1. Ba-doped m-HfO2 (P21/c), 6.25 cat% Ba, with 3.12% compensating O vacancies, Hf30Ba2O62 SQS supercell, one configuration, matched to the polar phase's (001) plane at -2% biaxial strain, own lowest-energy orientation: LDA (remark: not checked against measurements; the monoclinic phase is strongly distorted) direction-averaged clamped-strain static permittivity 18.9, out-of-plane static dielectric constant (constant strain, long axis parallel to the film normal, twofold axis perpendicular to it) 16.9, orientationally averaged ε_∞ 4.96, minimum principal static dielectric constant (clamped, constant strain) 16.2, intermediate principal clamped static permittivity ε^S 17.4, ε_max^S (static, largest principal value) 23.0
2. Ca-doped m-Hf0.75Zr0.25O2 (P21/c), 6.25 cat% Ca, with 3.12% compensating O vacancies, fully relaxed, single Hf23Zr7Ca2O62 SQS: HSE06 direction-averaged clamped-strain static permittivity 17.2, minimum principal static dielectric constant (clamped, constant strain) 14.9, intermediate principal clamped static permittivity ε^S 18.0, ε_max^S (static, largest principal value) 18.8
3. Pb-substituted Ruddlesden-Popper Sr4Ti3O10 (2 Pb on Sr sites per 2 f.u.), lowest-energy arrangement found, stress-free, space group P1, axes of the ideal Ruddlesden-Popper cell with a ≤ b, single domain at 0 K, clamped strain: PBEsol (remark: the same calculation in r2SCAN+rVV10 missed its lab check; a very soft mode makes the permittivity uncertain along one axis; functionals disagree on whether it's polar; the cell is polar, so this may be a frozen ferroelectric's response) ⟨ε_s⟩ 252, a-axis static dielectric constant 408, total (electronic + ionic) dielectric constant along b 263, c-axis static κ 86.0
4. tetragonal (P42/nmc) HfO2 with Y on 9.38% of the cation sites and V on 9.38% of the cation sites, stress-free, one quasi-random Hf26Y3V3O64 cell: r2SCAN (remark: the same calculation in r2SCAN+rVV10 missed its lab check; the tetragonal cell is distorted, and is tetragonal only on average; the cell is held, and may deform if free) direction-averaged clamped-strain static permittivity 38.0, minimum principal static dielectric constant (clamped, constant strain) 23.6, intermediate principal clamped static permittivity ε^S 42.1, ε_max^S (static, largest principal value) 48.4
5. BaZrO3 (perovskite, 8 f.u.) with In-for-Zr substitution (×1) and interstitial H (×1), lowest-energy configuration found, zero stress, space group Pm, pseudocubic axes a ≤ b ≤ c, single-domain response at 0 K and constant strain: r²SCAN+rVV10 with PBEsol's Born charges and ε∞ (remark: this method missed its lab check) ⟨ε_s⟩ 40.4, a-axis static dielectric constant 37.3, total (electronic + ionic) dielectric constant along b 46.0, c-axis static κ 37.8
6. 8-formula-unit BaTiO3 perovskite supercell with 2 Sr substituted for Ba and 2 Hf for Ti, 1 SQS, σ = 0, Cm, a_pc ≤ b_pc ≤ c_pc, monodomain, 0 K, clamped lattice: r²SCAN+rVV10 with PBEsol's Born charges and ε∞ (remark: this method missed its lab check; the cell is polar, so this may be a frozen ferroelectric's response) ⟨ε_s⟩ 43.7, a-axis static dielectric constant 50.6, total (electronic + ionic) dielectric constant along b 50.6, c-axis static κ 29.9
7. Zr-site-substituted SrZrO3 in the perovskite structure (1 C per 8 f.u.), σ = 0, SG P1, a_pc ≤ b_pc ≤ c_pc, single-domain, T = 0 K, constant strain: LDA (remark: the same calculation in r2SCAN+rVV10 missed its lab check) ⟨ε_s⟩ 26.3, a-axis static dielectric constant 25.5, total (electronic + ionic) dielectric constant along b 26.2, c-axis static κ 27.2
8. cation–anion co-doped tetragonal ZrO2 (P42/nmc) with La on 3.12% of cation sites and H on 1.56% of anion sites, fully relaxed, single Zr31LaO63H SQS: r²SCAN+rVV10 (remark: this method missed its lab check; functionals disagree widely) direction-averaged clamped-strain static permittivity 57.5, minimum principal static dielectric constant (clamped, constant strain) 18.7, intermediate principal clamped static permittivity ε^S 68.2, ε_max^S (static, largest principal value) 85.6